1. Gd3RhZn2 (P4/mmm): HSE06 elastic stiffness coefficient c13 51.04 GPa, elastic stiffness coefficient c33 89.51 GPa, elastic stiffness coefficient c44 26.67 GPa, highest spin magnetic moment among all atomic sites 7.397 Bohr magnetons, polycrystalline Poisson's ratio ν (Hill average) 0.406, polycrystalline longitudinal sound velocity 3.188 km s⁻¹
2. AlZnMg (Imma): HSE06 calculated energy gap 0.00 eV